PBE+D3(BJ) gives 1T-HfSe2 (space group P-3m1) (-3% biaxial strain in the (0001) plane, other dimensions held) a strain energy of 21.75 meV/atom and an average in-plane stress (tensile positive) of -4.385 GPa.
PET-OMAD-S (machine-learned potential) gives zinc-blende HgSe (+0.75% isotropic strain within the (001) plane) a strain energy of 0.325 meV/atom and an average in-plane stress (tensile positive) of 0.248 GPa.
rigid-ion Morse (force field) predicts that trigonal ZnMg2O3 (space group #164) (+1% isotropic strain within the (0001) plane) has a strain energy of 2.050 meV/atom and an average in-plane stress (tensile positive) of 3.454 GPa.
rigid-ion Morse (force field) gives orthorhombic TiZrO4 (space group #65) (+3.6% isotropic strain within the (001) plane) a strain energy of 40.50 meV/atom and an average in-plane stress (tensile positive) of 14.67 GPa.
PW91 gives SnSiO4 (space group Cmmm) (-1% biaxial strain in the (001) plane) a strain energy of 2.392 meV/atom and an average in-plane stress (tensile positive) of -4.025 GPa.
DFT-r2SCAN gives monoclinic Sn3SeTe2 (space group #12) (ε_[010] = -0.8%, uniaxial) a strain energy of 0.360 meV/atom and a uniaxial stress (+ tensile, − compressive) of -0.444 GPa.
PET-MAD-S 1.6 (machine-learned potential) gives bcc V (+1.5% isotropic strain within the (110) plane) a strain energy of 1.710 meV/atom and an average in-plane stress (tensile positive) of 1.295 GPa.
PET-OMat-S (machine-learned potential) gives Ti3Pt3GeSi2 (space group P-62m) (+2% biaxial strain in the (0001) plane, other dimensions held) a strain energy of 14.00 meV/atom and an average in-plane stress (tensile positive) of 6.809 GPa.
SevenNet-l3i5 (machine-learned potential) predicts that orthorhombic Al2NiLa (space group #65) (+1.5% isotropic strain within the (001) plane) has a strain energy of 3.288 meV/atom and an average in-plane stress (tensile positive) of 1.703 GPa.
SevenNet-l3i5+D3(BJ) (machine-learned potential) predicts that Mg3H4O5 (space group P-3m1) (-1% uniaxial strain along [1-100]) has a strain energy of 0.407 meV/atom and a uniaxial stress (+ tensile, − compressive) of -1.585 GPa.
DFT-PBE gives tetragonal TiZr2SiO8 (space group #119) (+2% isotropic strain within the (001) plane) a strain energy of 8.599 meV/atom and an average in-plane stress (tensile positive) of 5.865 GPa.
PET-MAD-S 1.6 (machine-learned potential) predicts that chalcopyrite ZnSiAs2 (-2% isotropic strain within the (100) plane) has a strain energy of 6.440 meV/atom and an average in-plane stress (tensile positive) of -2.427 GPa.